crystal, space group, functional, result
SrAl4, I4/mmm, derived from the RPA on formation and cohesion (on PBEsol's orbitals), RPA-calculated compound formation energy ΔEf per Sr -1.36 eV
rhombohedral sodium bismuth disulfide, #166, r2SCAN+rVV10, net magnetization 0.00 μB/atom
Eu(OH)Cl, R3m, r2SCAN+rVV10, density ρ 4.80 g/cm^3; energy above the lowest-energy combination of other phases 10 meV/atom; energy of cohesion 4.55 eV/atom
monoclinic AuPbSiTe3, #12, rev-vdW-DF2, density ρ 6.88 g/cm^3; energy above the lowest-energy combination of other phases 97 meV/atom